| formula | symmetry | method | remark | heat of formation [eV/atom] |
|---|---|---|---|---|
| Cs₂Al₂P₂S | C2/m | r2SCAN+rVV10+SOC | doubtful: it includes the strain energy of another functional's geometry | -1.01 |
| BaSr₃Sn₂Te₆ | P1 | PET-MAD-S 1.6 (machine-learned potential) | - | -1.45 |